Calculated properties

Calculations on gas-phase silyl group transfer between IrCl3 and SiHCl3 producing Ir(SiCl3)Cl2 and HCl with r²SCAN-D4//ωB97X-D3(BJ) (remark: not checked against measurements; strong spin-orbit coupling is left out) yield a TS enthalpy relative to isolated reactants (triplet surface, T = 298 K) of -64.7 kJ/mol.